First-principles data

Within r2SCAN, Pb₃Ga₃Ge₂SbO₁₄ [#150] (remark: without LO-TO splitting) is found to have a highest optical phonon frequency at Γ of 838 1/cm.
BaEr₂S₄ [#62] was studied in r2SCAN (remark: without LO-TO splitting), where its highest optical phonon frequency at Γ equals 329 1/cm.
anti-PbCl2-type Cs₂S was studied in r2SCAN+rVV10 (remark: without LO-TO splitting), where its highest optical phonon frequency at Γ equals 187 1/cm.
Within r2SCAN, MgZnSe2 [P3m1] (remark: has imaginary modes; without LO-TO splitting) is found to have a highest optical phonon frequency at Γ of 266 1/cm.
Cs₂UO₂Se₂ [#12] was studied in r2SCAN+rVV10 (remark: without LO-TO splitting), where its highest optical phonon frequency at Γ equals 814 1/cm.
Within r2SCAN+rVV10, NH4NaSO4·2H2O [P212121] (remark: without LO-TO splitting) is found to have a highest optical phonon frequency at Γ of 3595 1/cm.
Within r2SCAN+U, BaCo(SO₄)₂ [#2] (remark: without LO-TO splitting) is found to have a highest optical phonon frequency at Γ of 1220 1/cm.
Rb₃NpO₄(OH)₂·3H₂O [#15] was studied in r2SCAN (remark: without LO-TO splitting), where its highest optical phonon frequency at Γ equals 3649 1/cm.
TeS [#1] was studied in r2SCAN+rVV10 (remark: without LO-TO splitting), where its highest optical phonon frequency at Γ equals 421 1/cm.
Within r2SCAN, MgCdS2 [I41/amd] (remark: without LO-TO splitting) is found to have a highest optical phonon frequency at Γ of 284 1/cm.
Ni2In-type SrF₂ was studied in r2SCAN (remark: has imaginary modes; without LO-TO splitting), where its highest optical phonon frequency at Γ equals 376 1/cm. When SrF2 (fluorite, Fm-3m) is measured, the highest zone-centre phonon is 383 cm⁻¹ (300 K).
Within r2SCAN+rVV10, AgSO₄·H₂O [#2] (remark: without LO-TO splitting) is found to have a highest optical phonon frequency at Γ of 3351 1/cm.
Nb2Se9 [C2/c] was studied in r2SCAN+rVV10 (remark: without LO-TO splitting), where its highest optical phonon frequency at Γ equals 327 1/cm.
CsEuSiS₄ [#19] was studied in r2SCAN+rVV10 (remark: without LO-TO splitting), where its highest optical phonon frequency at Γ equals 539 1/cm.
Zr2Pd2InBi [I-42d] was studied in r2SCAN (remark: without LO-TO splitting), where its highest optical phonon frequency at Γ equals 198 1/cm.
Zr₃ZnN [#63] was studied in r2SCAN (remark: without LO-TO splitting), where its highest optical phonon frequency at Γ equals 518 1/cm.
Within r2SCAN+U, MgCr5S8 [I-4m2] (remark: without LO-TO splitting) is found to have a highest optical phonon frequency at Γ of 394 1/cm.
BaTi3(BO3)4 [C2] was studied in r2SCAN+U (remark: without LO-TO splitting), where its highest optical phonon frequency at Γ equals 1348 1/cm.
Ba₄SbPO [#107] was studied in r2SCAN+rVV10 (remark: without LO-TO splitting), where its highest optical phonon frequency at Γ equals 272 1/cm.
Within r2SCAN+rVV10, B1 CaPo (remark: without LO-TO splitting) is found to have a highest optical phonon frequency at Γ of 149 1/cm.
Within r2SCAN, Pa(SeO3)2F [C2/c] (remark: has imaginary modes; without LO-TO splitting) is found to have a highest optical phonon frequency at Γ of 902 1/cm.
Tl₂Au₄S₃ [#59] was studied in r2SCAN (remark: without LO-TO splitting), where its highest optical phonon frequency at Γ equals 364 1/cm.
Within r2SCAN+rVV10, MoO₃ [#7] (remark: without LO-TO splitting) is found to have a highest optical phonon frequency at Γ of 1022 1/cm. When MoO3 (Pnma) is measured, the highest zone-centre phonon is 996 cm⁻¹ (298 K, b_u Mo-O1 stretch, infrared spectroscopy).
Within r2SCAN, SrYSi₄N₇ [#186] (remark: has imaginary modes; without LO-TO splitting) is found to have a highest optical phonon frequency at Γ of 1064 1/cm.